{"compound": "a-In–Ga–Zn–O with cation ratio In:Ga:Zn = 1:1:4", "system": "Zn atom (bonded to 5 O; 2.35 Å from the defect) at interstitial H (charge +1; as a hydroxyl; nearest metals Zn at 2.3 Å, Zn at 2.4 Å, Zn at 2.4 Å, In at 2.5 Å and Zn at 2.6 Å)", "method": "LAK on r²SCAN geometries", "remark": "such values missed their lab check; a learned potential made the glass; includes a lasting rearrangement of the glass; the sign means little, as η is near 1", "⁶⁷Zn quadrupole coupling C_Q (eQV_zz/h) [MHz]": 12.6}
{"compound": "CH2 adsorbed on Si-terminated NiSi2(111)", "method": "rev-vdW-DF2", "remark": "this method missed its lab check", "formation energy w.r.t. CH4(g) + H2(g) [eV]": 1.07}
{"compound": "AlN(0001) with 0.75 ML NH2 + 0.25 ML NH3 on the surface Al atoms", "system": "trimethoxy(propyl)silane adsorbed, 1.00 nm² supercell, gas pressure 10 Pa", "method": "transition-state theory on optB88-vdW//r²SCAN+rVV10", "remark": "not checked against measurements; the polar slab has an unscreened field", "common logarithm of the fraction of sites occupied by the intact molecule at equilibrium at 250 °C, disregarding reactions": -5.4}
{"compound": "gas-phase dissociative ionization e⁻ + Au(CNMe) → Au + CNMe⁺ + 2 e⁻", "system": "CNMe: methyl isocyanide", "method": "ωB97M-V//ωB97X-D3(BJ)", "remark": "not checked against measurements", "thermodynamic energy threshold E_thr at 0 K [eV]": 12.28}
{"compound": "adsorbed Ir(CH2CHCH)(CO)3 on Ir(111)", "method": "rev-vdW-DF2", "remark": "some starts fell apart, so it may be short-lived", "q_ads (Bader) [e]": -0.19, "change in work function due to adsorption of one adsorbate per 1.61 nm² [eV]": -0.32, "highest adsorbate normal-mode frequency (harmonic approximation) [cm⁻¹]": 3143}
{"compound": "reaction Co(iPr-dad)2(g) → Co(s) + 10/3 CH3CHCH2(g) + 4 HCN(g) + 2 CH4(g)", "system": "iPr-dad: 1,4-diisopropyl-1,4-diazabutadiene", "method": "optB88-vdW//rev-vdW-DF2", "remark": "this method missed its lab check, putting depositions too far uphill", "ΔE_el for the reaction [eV]": 6.10, "Gibbs reaction energy at 200 °C, all gases at 1 bar each [eV]": -1.36, "Gibbs reaction energy at 300 °C, all gases at 1 bar each [eV]": -2.75, "Gibbs reaction energy at 400 °C, all gases at 1 bar each [eV]": -4.13}
{"compound": "rocksalt MgO/CaO (110) superlattice", "system": "3 and 1 cation planes in turn, stress-free, space group Pmmm, pseudocubic axes a ≤ b, single domain at 0 K and fixed strain", "method": "LDA", "remark": "not checked against measurements; r2SCAN+rVV10 misses the rise in permittivity seen in real (Be,Mg)O films", "lowest principal static dielectric constant": 12.4, "intermediate principal value of the static permittivity tensor": 15.5, "largest principal component of the total (electronic + ionic) static dielectric tensor": 17.1}
{"compound": "gas-phase dissociative electron attachment e⁻ + HfCp2H2 → HfCpH2⁻ + Cp", "method": "ωB97M-V//ωB97X-D3(BJ)", "remark": "not checked against measurements; a ground state's spin is unsure", "thermodynamic energy threshold E_thr at 0 K [eV]": 4.54}
{"compound": "NiF2 adsorbed on Ni/Si-terminated NiSi(010) (axes b < a < c)", "method": "detailed balance with unit sticking on optB88-vdW//rev-vdW-DF2", "remark": "the same calculation in rev-vdW-DF2 missed its lab check on binding energies; some starts fell apart, so it may be short-lived", "log10(k_des/s⁻¹) at 200 °C": -17.5, "log10(k_des/s⁻¹) at 300 °C": -11.6, "log10(k_des/s⁻¹) at 400 °C": -7.4}
{"compound": "TiO2 in the anatase structure with Ti-site substitution of 4 Te per 8 f.u.", "system": "one special quasirandom structure, stress-free, space group P1, axes of the ideal anatase cell ordered a ≤ b", "method": "r²SCAN+rVV10", "remark": "not checked against measurements; the anatase cell is partly reconstructed; functionals give different forms of the anatase cell; includes local shifts around the defects", "mean polar displacement Δ_Ti along a [Å]": 0.330, "site-averaged Ti polar displacement δ_b [Å]": 0.080, "average Ti polar off-centering along c [Å]": 0.251}
{"compound": "K3Au5Pb", "space_group": "Imma, No. 74", "system": "crystal structure from r2SCAN, cell edges a, c, b in order of increasing length", "method": "r²SCAN + Boltzmann transport with a constant mean free path", "remark": "this method missed its lab check; so anisotropic that a polycrystal's value can lie far from the mean", "apparent charge-carrier density from the modulus of the mean Hall constant at 295 K [×10²² cm⁻³]": 0.226, "carrier Hall mobility normalised to a mean free path of 1 nm at 295 K [cm2/V·s]": 6.22}
{"compound": "gaseous RhCp(CO)(py)⁺", "system": "doublet, cation of: carbonyl(cyclopentadienyl)(pyridine)rhodium", "method": "ωB97X-D3(BJ)", "ZPE correction [eV]": 5.051}
{"compound": "RhCl(PF3)2* + AlCl2* → Rh(PF3)2* + AlCl3* on RhAl(110) (Al/Rh termination)", "method": "rev-vdW-DF2", "remark": "this method puts whole depositions too far uphill", "ΔE_r (each adsorbed species calculated separately) [eV]": -0.70}
{"compound": "RuAl(110) (clean surface)", "system": "surface Ru atom (bonded to H, 6 Al and 4 Ru; level with the adsorbate-free surface's top heavy atom; one of 2 alike) beside reacted SiH3(NMe2) (split into C2H7NSi (on Al and Ru) and 2 × H (on Ru)), at a coverage of 1.00/nm²", "method": "RPBE ΔSCF on r²SCAN+rVV10 geometries", "remark": "its lab check passed, but had no case like this; other products may be lower", "Ru 3d5/2 core-level shift with respect to the substrate line [eV]": -0.03}
{"compound": "clean Cu(111)", "system": "reaction [C5H9O2]* + Ru(tmm)(CO)3 → [C5H9O2]Ru(tmm)(CO)2* + CO (Ru(tmm)(CO)3 = tricarbonyl(trimethylenemethane)ruthenium) at a full inhibitor layer of pivalic acid (bound by tBuCOOH → C5H9O2* + ½ H2; 3.4 per nm²), 1.48 nm² supercell, gas pressure 10 Pa", "method": "transition-state theory on optB88-vdW//r²SCAN+rVV10", "remark": "not checked against measurements; a higher saddle may lie on the way; an unconfirmed saddle; with estimated vibrations", "lg(r_net / s⁻¹) per site, competing pathways excluded, T = 150 °C": -27.3, "lg(r_net / s⁻¹) per site, competing pathways excluded, T = 250 °C": -22.2, "lg(r_net / s⁻¹) per site, competing pathways excluded, T = 350 °C": -18.7}
{"compound": "a-SiCN:H with 39 at.% H (modeled as Si36N22C28H54)", "system": "reaction Si-N + HCl → Si-Cl + H-N of one molecule with one Si-N bond, local environment of one bond chosen for a low-lying saddle point: length 1.77 Å, target Si attached to 2 N and 2 C, departing N attached to 1 H and 2 Si at 116° and 118° relative to the bond", "method": "r²SCAN+rVV10", "remark": "the glass is a bond-switching model; the molecule falls apart with no barrier; the attacked bond doesn't fully break", "ΔZPE of reaction (vs. free molecule + bare glass) [eV]": 0.20}